Simulation summary

orthorhombic TiMoCSn (No. 25), pressure: 6 GPa by PBEsol → maximum distance from Mo to its first-shell neighbors 1.956 Å, ΔV/V0 -5.431 %
HfZrSn2Se8, sheet, on the lattice of HfZrSn2S8 by PBEsol → ionization energy 5.40 eV